Relaxed structures from a DFT study of a Ge vacancy near the interface of GeO2 on Ge(001)

They can include metastable forms and reference structures, such as a clean host or a free molecule. Learned potentials proposed many of the starting structures, and made any amorphous part.

A periodic cell (Ge123H6O63, charge -2), relaxed in r2SCAN:
192
Lattice="11.3532 0 0 0 11.3532 0 0.4811 -0.3806 28.5721" pbc="T T T"
Ge 8.649 3.994 0.022
O 7.93 2.371 0.064
O 7.39 5.21 0.346
O 5.741 0.678 0.605
O 8.797 8.114 0.612
O 3.084 2.725 0.87
Ge 4.025 9.268 1.043
H 11.343 5.359 1.105
Ge 7.436 6.963 1.067
Ge 2.107 7.509 1.236
Ge 9.813 9.427 1.249
Ge 7.158 1.462 1.38
Ge 4.231 3.965 1.415
Ge 1.978 1.499 1.512
Ge 10.319 4.384 1.679
Ge 5.762 8.227 2.554
Ge 0.243 8.398 2.638
Ge 8.589 11.155 2.566
Ge 2.93 5.611 2.651
Ge 3.182 11.061 2.676
Ge 0.21 2.653 2.793
Ge 5.868 2.85 2.877
Ge 8.742 5.748 2.929
Ge 7.171 9.727 4.019
Ge 10.046 1.207 4.073
Ge 4.437 6.906 4.132
Ge 1.577 9.877 4.119
Ge 4.482 1.249 4.151
Ge 1.591 4.166 4.165
Ge 7.328 4.238 4.249
Ge 10.241 7.069 4.255
Ge 3.044 2.717 5.537
Ge 3.005 8.387 5.507
Ge 8.702 8.475 5.532
Ge 8.698 2.686 5.551
Ge 0.224 5.569 5.639
Ge 5.826 5.557 5.636
Ge 0.127 11.225 5.562
Ge 5.887 11.186 5.559
Ge 1.572 1.325 6.943
Ge 7.294 1.268 6.992
Ge 4.435 4.111 7.034
Ge 10.115 4.125 6.985
Ge 1.644 6.986 7.026
Ge 7.279 7.031 6.959
Ge 4.422 9.801 6.963
Ge 10.082 9.842 7.034
Ge 2.995 -0.108 8.353
Ge 0.193 2.732 8.414
Ge 5.87 2.686 8.415
Ge 8.679 5.579 8.363
Ge 0.175 8.394 8.411
Ge 5.859 8.416 8.41
Ge 8.695 -0.094 8.47
Ge 3.04 5.561 8.456
Ge 4.406 1.291 9.813
Ge 7.284 4.163 9.799
Ge 10.091 6.971 9.826
Ge 1.61 9.824 9.805
Ge 10.142 1.325 9.863
Ge 1.598 4.143 9.867
Ge 4.469 6.99 9.86
Ge 7.254 9.834 9.869
Ge 8.725 2.796 11.229
Ge 3.038 8.436 11.248
Ge 0.217 -0.127 11.25
Ge 5.788 -0.115 11.263
Ge 3.033 2.716 11.278
Ge 5.872 5.544 11.264
Ge 11.511 5.569 11.262
Ge 8.684 8.396 11.269
Ge 7.221 1.398 12.552
Ge 1.6 7.015 12.632
Ge 1.64 1.26 12.703
Ge 4.44 4.157 12.714
Ge 10.123 4.167 12.732
Ge 7.254 6.973 12.699
Ge 10.146 9.816 12.665
Ge 4.398 9.837 12.759
Ge 8.64 -0.03 13.876
Ge 5.878 2.733 14.123
Ge 11.585 2.688 14.08
Ge 2.981 5.604 14.077
Ge 8.7 5.618 14.144
Ge 0.247 8.404 14.128
Ge 5.802 8.371 14.134
Ge 3.007 -0.111 14.263
Ge 7.334 9.862 15.31
Ge 10.071 1.254 15.372
Ge 1.648 4.119 15.497
Ge 4.549 1.272 15.626
Ge 7.281 4.185 15.552
Ge 4.283 7.032 15.614
Ge 10.192 6.98 15.562
Ge 1.57 9.8 15.742
Ge 9.186 8.962 16.588
Ge 8.961 2.902 16.784
Ge 10.899 10.794 16.755
Ge 6.046 -0.213 16.895
Ge 3.376 3.03 16.907
Ge 11.374 5.282 16.884
Ge 5.657 5.474 16.872
O 10.139 4.091 17.328
Ge 2.977 8.425 17.292
O 4.519 4.26 17.525
H 6.942 0.64 17.792
H 0.605 5.68 18.221
O 6.411 6.461 18.162
O 8.421 8.864 18.204
O 8.449 2.203 18.343
O 10.767 0.211 18.375
O 2.645 2.385 18.392
Ge 4.735 9.741 18.407
O 2.13 7.494 18.625
O 10.721 7.572 19.338
O 3.965 11.068 19.3
O 6.723 3.943 19.581
Ge 6.394 7.23 19.738
Ge 9.224 8.435 19.695
O 5.558 8.766 19.658
O 1.113 9.836 19.663
Ge 8.244 3.079 19.83
Ge 0.992 8.097 19.828
Ge 11.067 10.86 19.942
Ge 2.642 2.949 20.043
O 9.621 4.078 20.171
O 1.091 3.682 20.303
O 3.807 4.231 20.275
O 7.996 7.462 20.45
O 9.722 9.888 20.552
Ge 5.47 4.449 20.721
O 5.625 6.176 20.918
Ge 4.018 0.219 20.958
O 11.486 0.785 21.017
O 2.977 1.615 21.13
O 8.058 1.994 21.189
Ge 11.003 3.982 21.237
O 5.664 0.672 21.348
O 1.276 7.771 21.516
O 11.019 5.583 21.857
O 3.56 10.227 21.961
Ge 6.575 1.945 22.116
O 5.771 3.508 22.167
O 10.792 2.908 22.586
Ge 11.254 1.224 22.701
Ge 0.432 6.84 22.765
O 5.795 8.507 22.87
O 10.009 0.219 23.335
Ge 4.432 9.535 23.311
O 10.406 7.687 23.49
O 1.357 1.104 23.658
O 6.927 1.625 23.771
O 1.687 6.303 23.848
O 7.722 6.489 23.753
O 4.683 6.175 23.975
Ge 6.136 7.202 24.021
O 2.823 3.571 24.119
O 3.24 8.628 24.198
O 5.007 10.896 24.248
H 3.765 3.477 24.308
Ge 9.273 6.849 24.581
Ge 3.173 6.909 24.581
O 7.908 10.456 24.604
Ge 6.55 0.201 24.713
Ge 1.85 2.315 24.843
O 10.249 5.407 24.826
Ge 9.501 -0.194 24.97
O 11.679 2.962 25.396
O 10.491 9.844 25.515
O 6.036 7.943 25.604
H 9.439 0.993 25.911
O 2.842 1.515 26.032
Ge 10.95 4.404 26.086
O 8.827 7.653 26.072
O 6.406 0.832 26.328
O 3.063 6.611 26.289
O 1.712 10.237 26.38
O 0.498 7.736 26.74
Ge 7.275 8.067 26.842
Ge 11.566 9.451 26.825
O 9.541 3.781 26.892
Ge 2.693 0.13 27.093
O 0.803 5.087 27.147
Ge 1.694 6.61 27.431
O 7.158 9.737 27.392
O 4.256 10.741 27.356
Ge 5.974 -0.323 27.578
O 6.896 7.041 28.164
O 5.266 4.182 28.435
O 10.902 9.908 28.375
O 1.806 0.533 28.538
H 6.198 4.489 28.463

A periodic cell (Ge123H6O63), relaxed in r2SCAN:
192
Lattice="11.3532 0 0 0 11.3532 0 0.4811 -0.3806 28.5721" pbc="T T T"
O 1.331 0.839 0.009
O 7.665 2.732 0.143
Ge 8.776 4.087 0.137
O 4.995 4.681 0.08
O 5.806 0.672 0.553
O 3.157 2.663 0.825
O 8.813 8.223 0.756
Ge 7.313 7.306 0.976
Ge 4.06 9.238 0.989
H 0.104 5.286 1.174
O 8.019 5.573 1.21
Ge 2.129 7.487 1.167
Ge 9.874 9.582 1.209
Ge 7.13 1.528 1.383
Ge 2.112 1.39 1.499
Ge 4.232 3.923 1.486
Ge 10.593 4.123 1.656
Ge 0.275 8.427 2.538
Ge 8.646 11.257 2.542
Ge 2.933 5.611 2.625
Ge 5.73 8.34 2.649
Ge 3.254 10.958 2.696
Ge 0.406 2.471 2.88
Ge 5.793 2.749 2.946
Ge 8.901 5.3 2.935
Ge 7.219 9.817 4.008
Ge 10.091 1.183 4.123
Ge 4.453 6.856 4.126
Ge 10.175 7.074 4.06
Ge 1.588 9.824 4.11
Ge 4.445 1.171 4.219
Ge 1.637 4.154 4.178
Ge 7.27 4.099 4.299
Ge 0.16 5.559 5.541
Ge 3.016 8.345 5.498
Ge 8.688 8.446 5.466
Ge 8.729 2.635 5.6
Ge 3.043 2.684 5.578
Ge 5.842 5.531 5.645
Ge 0.153 11.166 5.578
Ge 5.891 11.161 5.6
Ge 7.294 7.012 6.944
Ge 7.306 1.226 7.023
Ge 1.571 1.285 6.962
Ge 4.454 4.072 7.041
Ge 10.129 4.115 6.981
Ge 1.612 6.945 6.972
Ge 4.427 9.75 6.97
Ge 10.092 9.771 7.006
Ge 0.193 2.703 8.413
Ge 5.885 2.657 8.431
Ge 3.015 5.519 8.421
Ge 8.689 5.559 8.356
Ge 0.181 8.348 8.399
Ge 5.865 8.374 8.409
Ge 3.007 11.208 8.355
Ge 8.709 11.193 8.461
Ge 4.414 1.256 9.812
Ge 10.14 1.284 9.848
Ge 7.294 4.141 9.797
Ge 4.454 6.948 9.834
Ge 10.1 6.937 9.824
Ge 1.611 9.788 9.794
Ge 1.601 4.106 9.861
Ge 7.257 9.789 9.867
Ge 8.728 2.759 11.218
Ge 5.862 5.512 11.249
Ge 3.038 8.399 11.233
Ge 0.22 11.193 11.237
Ge 5.796 -0.15 11.256
Ge 3.038 2.682 11.27
Ge 11.516 5.532 11.256
Ge 8.689 8.358 11.263
Ge 7.222 1.368 12.543
Ge 1.604 6.98 12.622
Ge 1.642 1.227 12.688
Ge 4.441 4.123 12.706
Ge 10.127 4.129 12.722
Ge 7.252 6.939 12.683
Ge 4.4 9.801 12.743
Ge 10.148 9.783 12.653
Ge 8.642 -0.062 13.861
Ge 0.236 2.654 14.069
Ge 5.878 2.7 14.114
Ge 2.985 5.571 14.068
Ge 8.697 5.583 14.128
Ge 5.807 8.339 14.118
Ge 0.248 8.37 14.112
Ge 3.01 -0.141 14.245
Ge 7.333 9.834 15.296
Ge 10.071 1.223 15.353
Ge 1.648 4.087 15.486
Ge 7.277 4.157 15.538
Ge 10.191 6.947 15.546
Ge 4.55 1.239 15.615
Ge 4.293 7.003 15.595
Ge 1.569 9.774 15.715
Ge 9.185 8.932 16.57
Ge 10.9 10.766 16.736
Ge 8.956 2.869 16.759
Ge 3.375 2.999 16.895
Ge 11.369 5.247 16.871
Ge 5.656 5.444 16.866
Ge 6.047 11.108 16.885
O 10.135 4.053 17.304
Ge 2.985 8.405 17.253
O 4.513 4.232 17.51
H 6.945 0.613 17.773
H 0.596 5.634 18.211
O 6.403 6.42 18.164
O 8.413 8.831 18.18
O 8.431 2.166 18.311
O 10.777 0.191 18.353
O 2.654 2.354 18.384
Ge 4.731 9.713 18.398
O 2.116 7.452 18.55
O 10.71 7.532 19.306
O 3.958 11.045 19.286
O 6.694 3.892 19.562
O 1.117 9.794 19.613
Ge 6.387 7.2 19.735
Ge 9.218 8.406 19.67
O 5.531 8.725 19.651
Ge 8.222 3.04 19.798
Ge 0.989 8.055 19.759
Ge 11.077 10.82 19.91
Ge 2.636 2.938 20.027
O 9.599 4.038 20.137
O 1.074 3.652 20.275
O 3.788 4.229 20.277
O 7.989 7.448 20.442
O 9.732 9.856 20.524
Ge 5.459 4.416 20.712
Ge 4 0.206 20.938
O 5.649 6.139 20.934
O 11.519 0.723 21.012
O 2.983 1.618 21.132
O 8.045 1.951 21.157
Ge 10.981 3.942 21.2
O 5.648 0.605 21.377
O 1.302 7.701 21.44
O 10.98 5.534 21.843
O 3.501 10.241 21.961
Ge 6.569 1.901 22.09
O 5.747 3.454 22.154
O 10.767 2.873 22.557
Ge 11.162 1.175 22.662
Ge 0.413 6.818 22.68
O 5.746 8.501 22.814
O 9.863 0.19 23.23
Ge 4.389 9.529 23.28
O 10.369 7.676 23.368
O 6.945 1.565 23.745
O 7.667 6.452 23.671
O 1.142 1.042 23.791
O 1.609 6.327 23.849
O 4.612 6.144 23.898
Ge 6.073 7.156 23.912
H 3.45 3.405 24.105
O 2.509 3.603 24.193
O 3.208 8.62 24.176
O 4.983 10.846 24.276
Ge 9.23 6.854 24.442
Ge 3.124 6.902 24.528
O 7.875 10.361 24.63
Ge 6.542 0.148 24.671
O 10.184 5.411 24.78
Ge 9.478 -0.256 24.884
Ge 1.608 2.302 24.927
O 10.586 9.849 25.369
O 5.979 7.859 25.528
O 11.452 2.939 25.574
H 9.428 0.914 25.847
O 8.826 7.751 25.898
O 2.681 1.528 26.076
Ge 10.848 4.502 26.111
O 3.032 6.616 26.246
O 6.448 0.772 26.305
O 1.759 10.136 26.424
Ge 7.269 8.036 26.676
O 11.775 7.723 26.804
Ge 11.543 9.447 26.759
Ge 2.658 0.107 27.09
O 9.374 4.215 27.053
O 0.772 5.098 27.144
Ge 1.681 6.615 27.392
O 4.246 10.783 27.383
Ge 5.975 -0.363 27.548
O 7.061 9.598 27.451
O 7.116 6.822 27.926
H 5.902 3.662 28.065
O 10.769 9.99 28.238

A periodic cell (Ge123H6O63), relaxed in r2SCAN:
192
Lattice="11.3532 0 0 0 11.3532 0 0.4811 -0.3806 28.5721" pbc="T T T"
O 7.832 2.19 0.048
H 4.304 9.34 0.02
O 5.634 0.502 0.668
O 3.011 2.775 0.698
O 8.675 8.387 0.727
Ge 4.556 3.576 1.013
Ge 10.296 4.492 1.114
H 0.023 5.594 1.071
Ge 9.834 9.634 1.23
Ge 7.343 7.323 1.257
Ge 1.988 7.557 1.262
Ge 7.093 1.321 1.378
Ge 1.916 1.548 1.356
O 4.126 5.251 1.374
Ge 3.829 9.228 1.451
Ge 0.102 2.757 2.486
Ge 8.582 5.569 2.507
Ge 2.96 5.782 2.619
Ge 0.158 8.477 2.601
Ge 8.608 11.232 2.602
Ge 5.717 8.399 2.749
Ge 3.011 11.183 2.698
Ge 5.811 2.689 2.869
Ge 1.554 4.17 3.938
Ge 10.052 1.346 3.981
Ge 10.059 6.982 3.967
Ge 7.231 4.229 4.093
Ge 1.485 9.897 4.128
Ge 7.179 9.864 4.084
Ge 4.397 1.219 4.184
Ge 4.396 6.978 4.212
Ge 0.15 5.582 5.42
Ge 8.647 8.411 5.435
Ge 11.425 -0.042 5.511
Ge 2.937 2.738 5.454
Ge 8.666 2.764 5.463
Ge 2.946 8.455 5.535
Ge 5.816 5.57 5.585
Ge 5.841 11.236 5.606
Ge 7.269 1.345 6.949
Ge 1.526 1.351 6.921
Ge 4.375 4.118 6.94
Ge 10.1 4.169 6.896
Ge 1.535 6.989 6.918
Ge 7.254 7.026 6.931
Ge 10.032 9.836 6.916
Ge 4.389 9.829 6.983
Ge 2.958 -0.073 8.342
Ge 8.671 5.591 8.321
Ge 11.47 8.411 8.34
Ge 8.651 -0.098 8.383
Ge 5.816 2.725 8.369
Ge 11.491 2.757 8.364
Ge 2.964 5.568 8.358
Ge 5.825 8.407 8.383
Ge 4.379 1.315 9.79
Ge 10.097 1.317 9.797
Ge 1.559 4.148 9.816
Ge 7.252 4.178 9.752
Ge 4.409 6.977 9.795
Ge 10.058 6.99 9.79
Ge 1.567 9.825 9.753
Ge 7.223 9.84 9.822
Ge 5.761 -0.112 11.226
Ge 11.529 -0.127 11.199
Ge 2.996 2.729 11.249
Ge 8.679 2.78 11.178
Ge 5.823 5.544 11.216
Ge 11.483 5.576 11.218
Ge 2.998 8.428 11.197
Ge 8.649 8.405 11.239
Ge 7.195 1.387 12.531
Ge 1.579 7 12.599
Ge 10.122 9.817 12.633
Ge 1.605 1.248 12.662
Ge 4.413 4.153 12.691
Ge 10.091 4.153 12.679
Ge 7.21 6.968 12.658
Ge 4.369 9.825 12.714
Ge 8.621 -0.036 13.858
Ge 11.553 2.674 14.045
Ge 5.846 2.717 14.102
Ge 2.957 5.592 14.064
Ge 8.66 5.595 14.098
Ge 5.769 8.359 14.108
Ge 11.582 8.393 14.085
Ge 2.976 -0.131 14.229
Ge 7.317 9.843 15.281
Ge 10.053 1.243 15.363
Ge 1.624 4.088 15.476
Ge 7.257 4.16 15.532
Ge 10.168 6.96 15.499
Ge 4.516 1.247 15.605
Ge 4.259 7.017 15.607
Ge 1.555 9.764 15.72
Ge 9.172 8.932 16.553
Ge 10.889 10.764 16.728
Ge 8.945 2.889 16.784
Ge 11.346 5.272 16.838
Ge 3.348 2.996 16.917
Ge 5.633 5.444 16.857
Ge 6.027 11.115 16.863
O 10.094 4.111 17.313
Ge 2.961 8.398 17.315
O 4.502 4.225 17.51
H 6.919 0.628 17.753
H 0.592 5.7 18.159
O 6.39 6.404 18.159
O 8.437 8.781 18.174
O 10.821 0.147 18.365
O 8.475 2.177 18.352
O 2.64 2.354 18.418
Ge 4.753 9.703 18.405
O 2.143 7.444 18.654
O 4.053 11.067 19.304
O 10.735 7.49 19.376
O 6.798 3.922 19.632
O 5.575 8.719 19.65
Ge 6.396 7.174 19.733
Ge 9.232 8.368 19.673
O 1.136 9.755 19.733
Ge 8.311 3.042 19.853
Ge 1.001 8.015 19.872
Ge 11.085 10.786 19.931
Ge 2.695 2.878 20.083
O 9.718 4.005 20.188
O 3.885 4.134 20.306
O 1.173 3.641 20.417
O 8.003 7.402 20.434
O 9.72 9.832 20.518
Ge 5.534 4.401 20.766
O 5.642 6.135 20.94
Ge 4.115 0.175 20.971
O 11.493 0.713 21.02
O 3.029 1.536 21.171
O 8.134 1.966 21.227
Ge 11.053 3.878 21.308
O 5.744 0.64 21.416
O 1.266 7.655 21.567
O 3.724 10.135 21.937
O 11.041 5.424 22.061
Ge 6.662 1.914 22.166
O 5.845 3.47 22.227
O 10.785 2.793 22.643
Ge 11.167 1.093 22.696
Ge 0.515 6.707 22.854
O 5.967 8.427 22.993
O 9.888 0.072 23.252
Ge 4.575 9.467 23.303
O 1.131 0.928 23.835
O 7.025 1.557 23.829
O 10.525 7.418 23.763
O 4.761 6.11 24.041
O 1.794 6.251 23.951
O 7.815 6.32 23.955
H 3.489 3.309 24.076
O 2.538 3.465 24.12
Ge 6.243 7.091 24.128
O 3.332 8.597 24.142
O 5.086 10.832 24.286
Ge 3.279 6.913 24.614
Ge 6.627 0.123 24.737
O 7.934 10.321 24.728
Ge 9.354 6.638 24.825
Ge 1.685 2.184 24.938
Ge 9.557 11.018 24.93
O 10.076 5.137 25.395
O 10.616 9.729 25.404
O 6.098 7.768 25.743
O 11.615 2.806 25.755
H 9.578 0.853 25.872
O 2.834 1.358 25.97
O 8.912 7.648 26.196
O 6.529 0.702 26.413
O 3.219 6.859 26.358
O 1.798 9.974 26.412
Ge 11.142 4.317 26.523
Ge 11.565 9.351 26.806
O 11.791 7.62 26.928
Ge 2.719 -0.035 27.01
Ge 7.345 7.908 26.952
O 1.283 5.037 27.069
O 4.302 10.623 27.25
Ge 7.518 2.828 27.307
Ge 1.849 6.667 27.445
O 7.115 9.528 27.599
Ge 5.984 10.871 27.618
O 10.23 3.918 27.983
O 5.936 3.227 28.094
O 7.095 6.709 28.213
O 10.818 9.98 28.26
O 1.836 0.369 28.459

A periodic cell (Ge123H6O63, charge +2), relaxed in HSE06:
192
Lattice="11.3532 0 0 0 11.3532 0 0.4811 -0.3806 28.5721" pbc="T T T"
H 4.356 9.396 0.036
Ge 4.299 3.568 0.268
O 5.708 1.112 0.401
O 2.872 2.667 0.649
O 8.038 2.854 0.58
O 8.767 8.265 0.85
Ge 7.22 7.462 1.04
H 0.238 5.446 1.101
O 7.72 5.724 1.214
Ge 9.853 9.629 1.203
Ge 10.523 4.352 1.256
Ge 2.176 7.351 1.277
Ge 1.876 1.381 1.385
Ge 7.044 1.685 1.461
Ge 3.906 9.156 1.46
O 4.519 4.222 2.112
Ge 8.545 11.306 2.548
Ge 0.18 2.599 2.612
Ge 0.255 8.408 2.562
Ge 8.799 5.325 2.678
Ge 3.068 11.1 2.721
Ge 3.167 5.466 2.787
Ge 5.773 8.367 2.789
Ge 5.651 2.948 3.049
Ge 10.028 1.269 4.042
Ge 10.091 7.03 3.977
Ge 1.537 4.093 4.063
Ge 1.518 9.834 4.135
Ge 7.207 9.893 4.075
Ge 4.337 1.247 4.217
Ge 7.302 4.21 4.283
Ge 4.493 6.908 4.255
Ge 8.67 8.444 5.449
Ge 0.133 5.585 5.453
Ge 2.971 8.393 5.532
Ge 0.094 11.246 5.533
Ge 2.916 2.705 5.575
Ge 8.697 2.676 5.572
Ge 5.848 11.253 5.59
Ge 5.887 5.579 5.717
Ge 10.117 4.155 6.943
Ge 1.559 6.954 6.944
Ge 1.506 1.301 6.984
Ge 7.27 1.289 7.015
Ge 4.402 4.097 6.998
Ge 7.308 7.071 6.997
Ge 4.403 9.813 6.967
Ge 10.059 9.812 6.963
Ge 2.971 -0.111 8.36
Ge 0.144 2.739 8.409
Ge 5.835 2.7 8.415
Ge 2.982 5.548 8.394
Ge 8.698 5.59 8.359
Ge 0.145 8.384 8.367
Ge 5.844 8.433 8.411
Ge 8.672 11.221 8.431
Ge 4.389 1.288 9.81
Ge 10.1 1.309 9.833
Ge 1.578 4.131 9.846
Ge 7.267 4.173 9.776
Ge 4.424 6.979 9.806
Ge 10.087 6.977 9.824
Ge 1.582 9.805 9.778
Ge 7.238 9.833 9.87
Ge 0.191 -0.135 11.214
Ge 8.689 2.78 11.203
Ge 5.836 5.546 11.224
Ge 11.504 5.562 11.242
Ge 3.017 8.423 11.215
Ge 5.774 -0.116 11.256
Ge 3.013 2.709 11.264
Ge 8.667 8.392 11.26
Ge 7.199 1.394 12.549
Ge 1.596 6.997 12.606
Ge 10.134 9.814 12.644
Ge 1.623 1.237 12.673
Ge 4.425 4.15 12.692
Ge 10.105 4.149 12.696
Ge 7.222 6.966 12.668
Ge 4.381 9.821 12.733
Ge 8.631 -0.035 13.86
Ge 11.574 2.671 14.042
Ge 5.848 2.722 14.11
Ge 2.973 5.593 14.057
Ge 8.672 5.601 14.097
Ge 0.244 8.394 14.08
Ge 5.783 8.357 14.116
Ge 2.988 -0.133 14.239
Ge 10.069 1.247 15.349
Ge 7.322 9.852 15.282
Ge 1.636 4.097 15.461
Ge 7.26 4.176 15.518
Ge 10.181 6.97 15.486
Ge 4.519 1.253 15.612
Ge 4.27 7.015 15.6
Ge 1.56 9.762 15.712
Ge 9.187 8.942 16.536
Ge 8.958 2.91 16.734
Ge 10.902 10.772 16.715
Ge 11.356 5.282 16.819
Ge 3.346 3.012 16.901
Ge 5.642 5.451 16.856
Ge 6.032 11.124 16.866
O 10.098 4.13 17.265
Ge 2.96 8.39 17.29
O 4.517 4.221 17.476
H 6.926 0.635 17.758
H 0.609 5.701 18.138
O 6.373 6.426 18.15
O 8.462 8.774 18.151
O 8.476 2.214 18.292
O 10.862 0.136 18.354
O 2.598 2.417 18.396
Ge 4.732 9.715 18.382
O 2.132 7.428 18.606
O 4 11.074 19.257
O 10.723 7.466 19.378
O 6.795 3.957 19.584
O 5.551 8.733 19.617
Ge 6.387 7.203 19.716
Ge 9.235 8.368 19.654
O 1.139 9.709 19.711
Ge 8.309 3.085 19.779
Ge 0.997 7.978 19.832
Ge 11.114 10.763 19.909
Ge 2.676 2.941 20.052
O 9.703 4.047 20.169
O 3.875 4.183 20.266
O 1.166 3.693 20.448
O 7.988 7.438 20.417
O 9.742 9.827 20.485
Ge 5.528 4.427 20.71
Ge 4.076 0.216 20.906
O 5.652 6.15 20.918
O 11.57 0.651 21.022
O 3.041 1.605 21.132
O 8.118 1.964 21.102
O 5.713 0.636 21.346
Ge 11.021 3.89 21.294
O 1.254 7.581 21.521
O 3.653 10.208 21.901
Ge 6.659 1.913 22.04
O 5.833 3.455 22.141
O 11.005 5.365 22.183
O 10.731 2.749 22.575
Ge 11.161 1.073 22.653
Ge 0.509 6.698 22.836
O 5.909 8.466 22.847
O 9.906 0.03 23.212
Ge 4.54 9.516 23.218
O 7.1 1.534 23.671
H 3.338 3.22 23.831
O 10.546 7.424 23.785
O 1.073 0.973 23.867
O 4.782 6.171 24.044
O 1.788 6.291 23.953
O 7.791 6.415 23.97
Ge 6.22 7.198 24.027
O 3.333 8.631 24.096
O 2.505 3.506 24.219
O 5.097 10.846 24.213
Ge 6.632 0.171 24.619
Ge 3.283 6.957 24.567
Ge 9.317 6.749 24.824
O 7.935 10.364 24.761
Ge 9.575 -0.327 24.887
Ge 1.61 2.22 24.96
O 10.664 9.763 25.379
O 9.949 5.272 25.588
O 6.061 8.052 25.564
H 9.627 0.875 25.813
O 11.552 2.908 25.768
O 2.685 1.414 26.084
O 8.86 7.822 26.147
O 6.443 0.87 26.218
O 3.233 6.866 26.317
O 1.828 9.943 26.441
Ge 11.154 4.428 26.512
Ge 7.271 8.218 26.777
Ge 11.569 9.356 26.787
O 0.474 7.64 27.012
Ge 2.655 -0.023 27.052
O 1.282 5.07 27.123
Ge 1.908 6.697 27.439
O 4.28 10.817 27.423
Ge 5.982 -0.192 27.503
O 7.052 9.769 27.591
O 6.94 7.035 28.033
Ge 8.273 3.926 28.097
O 10.269 4.024 28.081
O 10.731 9.953 28.205
O 1.722 0.253 28.508
